{"formula": "triclinic NaLi3Sn2O6", "sg": "P1", "xc": "LDA", "remark": "doubtful: the cell and its end members may not have kept one structure", "energy of mixing from Na2SnO3 and Li2SnO3 in the C2/c structure [meV/atom]": 16.83}
{"formula": "monoclinic NaLiSnO3", "sg": "C2", "xc": "MS0", "remark": "doubtful: it includes the strain energy of another functional's geometry", "energy of mixing from Na2SnO3 and Li2SnO3 in the C2/c structure [meV/atom]": 45.58}